Simulation summary

| Compound | Space group | System | Method | Remark | Result |
|---|---|---|---|---|---|
| Hf$_3$ZrN$_4$ | P6$_3$/mmc | point defect Br$_{i}$ | r2SCAN meta-GGA | with one N atom pushed out of its site | volume that one added Br atom takes up 27.6 Å³ |
| Sr$_4$Zr$_4$O$_{11}$ | Pm | point defect Br$_{i}$ | r2SCAN meta-GGA | - | volume that one added Br atom takes up 19.1 Å³; change of the cell's net moment with one Br atom added 0.00 μB |
| Zr5O2N | C2/c | interstitial Br | r2SCAN meta-GGA | - | volume that one added Br atom takes up 25.0 Å³; change of the cell's net moment with one Br atom added 0.00 μB |
| Ba$_2$Sc$_2$O$_5$ | Pbam | point defect Br$_{i}$ | r2SCAN meta-GGA | with one O atom pushed out of its site | volume that one added Br atom takes up 28.8 Å³ |
| high-temperature Ru$_2$Ge$_3$ | - | point defect Br$_{i}$ | r2SCAN meta-GGA | - | volume that one added Br atom takes up 22.7 Å³; change of the cell's net moment with one Br atom added 0.00 μB |
| La5RhGa2 | Pbam | interstitial Br | r2SCAN meta-GGA | - | volume that one added Br atom takes up 15.0 Å³; change of the cell's net moment with one Br atom added 0.00 μB |
| Hf$_5$Al$_2$C$_3$ | R-3m | point defect Br$_{i}$ | r2SCAN meta-GGA | with one Al atom pushed out of its site | volume that one added Br atom takes up 7.8 Å³ |
| Hf$_3$C$_2$O | C2/m | point defect Br$_{i}$ | r2SCAN meta-GGA | with one O atom pushed out of its site | volume that one added Br atom takes up 27.3 Å³ |